Calculated properties

Q: What does r2SCAN give for solute Co atoms in tetragonal Mo₂N in I4₁/amd (element-rich limits at μi = μi(pure element) or where a vacancy formation energy reaches zero, other compounds neglected) (remark: not checked against measurements; the host's order may not be its lowest; the perfect host can distort, which makes this less sure; a lower, rearranged form of the interstitial may be missing; this route is in doubt)?
A: The equilibrium interstitial diffusion activation energy Q in the Mo-rich limit, measured from its lowest-energy site is 4.37 eV and the equilibrium interstitial diffusion activation energy Q in the N-rich limit, measured from its lowest-energy site is 4.40 eV.

Q: What does HSE06 give for a Si dangling bond (backed by three O) near the interface of SiO2 on Si(001) (model 3) (3.6 Å into the amorphous SiO2 from interface 2) (remark: one site in one model; this method missed its lab check)?
A: The U_eff = E(q+1) + E(q−1) − 2E(q) at q = 0 is 1.78 eV.

Task: estimate the r2SCAN result for (101̄0) cleavage of hexagonal WC in P6̄m2 (structure type: WC, bulk layer spacing at the cut: 1.68 Å, terminations of the two faces: C/W).
Answer: rigid decohesion energy at an opening of 0.15 Å 0.323 J m-2, rigid decohesion energy at an opening of 0.3 Å 1.083 J m-2, rigid decohesion energy at an opening of 0.45 Å 2.035 J m-2, rigid decohesion energy at an opening of 0.52 Å 2.507 J m-2, rigid decohesion energy at an opening of 0.6 Å 3.046 J m-2 and rigid decohesion energy at an opening of 0.8 Å 4.327 J m-2

Task: estimate the HSE06-D3(BJ)//r2SCAN+rVV10 result for the reaction AlBr2* + F* + HBr(g) → AlBr3* + HF(g) at a top Al atom (originally bonded to 4 F and 2 O) on amorphous form of AlOF (for a reconstructed variant of the surface, lateral cell area 1.39 nm²) (remark: not checked against measurements; a state may be metastable; one site of one small amorphous model).
Answer: reaction energy of the ligand's uptake 0.73 eV

Q: What does ωB97M-V/C-PCM//B3LYP-D4 give for Si–N bond cleavage in the silicon oxynitride cluster model Si(OSiH₃)₂(NH₂)-NHSiH₃ by H₃PO₄ in aqueous solution (3 added explicit waters, c(etchant) = 1 mol/L, along the associative path) (remark: this method missed its lab check; the change with temperature is unreliable; probably overstates the barrier, as another protonated group would leave first; ωB97M-V's Si-N barriers are far below those from measured etch rates)?
A: The log10 of the pseudo-first-order Eyring rate constant per bond in s⁻¹ at 80 °C and 1 mol/L etchant is 6.8 and the log10 of the pseudo-first-order Eyring rate constant per bond in s⁻¹ at 160 °C and 1 mol/L etchant is 5.7.

Q: What does rev-vdW-DF2 give for HN(CH3)2 adsorbed on N/Ti-terminated TiN(100)?
A: The adsorption-induced change in zero-point energy is 0.07 eV, the net QTAIM charge on the adsorbate is 0.00 e, the Δφ on adsorption at 1.07 nm² per adsorbate is -0.56 eV and the wavenumber of the stiffest harmonic adsorbate mode is 3334 cm-1.

Q: What does PBE0-D3(BJ) give for the gas-phase reaction Rh(acac)(cod) → Rh(cod) + acac (acac: acetylacetonate, cod: 1,5-cyclooctadiene) (remark: not checked against measurements)?
A: The ΔH_298K of reaction is 410.7 kJ/mol and the ΔS_rxn (298 K, 1 bar) is 227 J/(mol K).

Q: What does PBEsol on HSE06 geometries give for a substitutional indium dopant neighboring the oxygen interstitial in c-Si (charge 0, spin 1/2, about Cs symmetry, nucleus: Si with 3 Si at 2.32 to 2.35 Å and 1 In at 2.53 Å, 3.79 Å from the atom with the most spin) (remark: the isotropic part lacks core polarization)?
A: The isotropic HFCC of ²⁹Si is -30.2 MHz and the axial spin-dipolar term b of the ²⁹Si A-tensor (A∥ = a_iso + 2b) is -11.1 MHz.